compound & space group & system & functional & remark & result \\
\hline
TaN & P-62m & dissolved Ti, rich limits set by the pure elements or spontaneous vacancies, ignoring other compounds & optB86b-vdW on r²SCAN geometries & the same calculation in r2SCAN missed its lab check; may not be converged with the cell's size; this route is in doubt & activation energy for Ta-vacancy-mediated diffusion at equilibrium under Ta-rich conditions, referenced to the most stable site 6.81 eV; equilibrium activation energy Q for diffusion via Ta vacancies in the N-rich limit, measured from its lowest-energy site 4.13 eV \\
bixbyite Y2O3 & - & aluminum-calcium pair (AlY–CaY), charge -1, C1 symmetry, atom: the defect's Al, with 4 O as neighbours & HSE06 at r²SCAN's lattice & - & largest wavenumber from the one-atom partial Hessian (rest of the lattice frozen) 441 cm^-1 \\